r²SCAN run on Hf3TaC2N2 (R-3m), (01-15) face finished: work function = 3.0 eV
r²SCAN run on TlBiTi2O6 (R3m) finished: volume = 13 Å³ per atom
HSE run on Sr2LuTaS6 (P2_1/c) finished: net magnetic moment = 0.0 μB per atom
r²SCAN+rVV10 run on CdSbAs (I2_12_12_1) finished: formation energy = -0.1 eV per atom
Boltzmann equation in PET-MAD, on a structure that the potential relaxed and DFT didn't run on ordered ZnSe0.25S0.75 (P-43m), temperature: 300 finished: share of the lattice thermal conductivity that is tunnelling between modes at 300 K by the Boltzmann equation in a learned potential = 1.37 %, share of the heat-carrying phonons' scattering that is by four-phonon collisions at 300 K by the Boltzmann equation in a learned potential = 13.4 %, free path beyond which half of the heat is carried at 300 K by the Boltzmann equation in a learned potential = 297.2 nm, lattice thermal conductivity along a at 300 K by the Boltzmann equation in a learned potential = 21.84 W/(m K), lattice thermal conductivity along b at 300 K by the Boltzmann equation in a learned potential = 21.84 W/(m K), lattice thermal conductivity along c at 300 K by the Boltzmann equation in a learned potential = 21.84 W/(m K)
r²SCAN run on Cs6Sr2Si2S8IBr (P2_1) finished: formation energy = -1.7 eV per atom
r²SCAN+U run on Cu2NiTiO4 (C2/c) finished: shear modulus = 51 GPa, Young's modulus = 137 GPa
Meep, on r²SCAN with the gap of HSE06 run on Zn2SiTe4 (I-4) finished: wire-grid extinction ratio at 248 nm = 38.1 dB, wire-grid transmittance at 248 nm = 43 %
r²SCAN run on Ba6ThO8 (Fm-3m), (111) face finished: surface energy = 0.7 J/m²
r²SCAN run on AlB2-type HfB2 (P6/mmm) finished: resistivity at 300 K of a square wire 8 nm wide in r2SCAN = 27.5 μΩ cm
r²SCAN+rVV10 run on LiSb3Te2 (P-3m1) finished: density = 6.13 g/cm³, energy above competing phases = 84 meV/atom, cohesive energy = 2.77 eV/atom
HSE run on RuC (F-43m) finished: formation energy = 0.4 eV per atom
r²SCAN run on RbZn2InO4 (R-3m), temperature: 300 finished: lattice thermal conductivity along c at 300 K by the Boltzmann equation in r2SCAN = 8.35 W/(m K)
r²SCAN+rVV10 run on HgCd2Pt3Te6Cl6 (P-31m) finished: formation energy = -0.8 eV per atom
r²SCANh run on LiAlTiO4 (P2_12_12_1) (remark: without LO-TO splitting) finished: highest zone-center phonon frequency = 868 cm⁻¹
r²SCAN with independent particles and HSE06's gap run on Mg3As2I12 (P-3) finished: Abbe number = 9.9, spread of the onset of absorption between polarisations = 0.03 eV, electronic permittivity by independent particles = 4.43, limiting solar efficiency of a film 500 nm thick = 2.1 %, absorption coefficient at 589 nm = 0.00 per μm
HSE run on Bi2HfO4F2 (I4/mmm) finished: calculated least direct gap = 4.57 eV, density = 9.78 g/cm³, energy above competing phases = 40 meV/atom
r²SCAN run on LiMgB3C3 (P6_322) finished: bulk modulus = 166 GPa
Boltzmann equation in r²SCAN+U run on Sr7Mn4O15 (I4/mmm) finished: share of the lattice thermal conductivity that is tunnelling between modes at 300 K by the Boltzmann equation in r2SCAN+U = 6.69 %, mean width of the phonons, as a share of their frequency, in r2SCAN+U at 300 K = 2.0 %
PBE0 run on LiCaPO4 (P31c) finished: calculated least direct gap = 7.81 eV, density = 2.86 g/cm³
r²SCAN+rVV10 run on Ag2SnTeSe2 (Cmc2_1), (010) face (remark: perhaps lowered by a distortion) finished: surface energy = 0.3 J/m²
HSE run on KBeP3O9 (P2_12_12_1) finished: calculated band gap = 7.7 eV
r²SCAN+rVV10 run on MgRh2Se4 (Fd-3m) finished: formation energy = -0.7 eV per atom
Boltzmann equation in PET-MAD, on a structure that the potential relaxed and DFT didn't run on LaY(BH4)6 (Fm-3), temperature: 300 finished: mean width of the phonons, as a share of their frequency, at 300 K by the Boltzmann equation in a learned potential = 12.31 %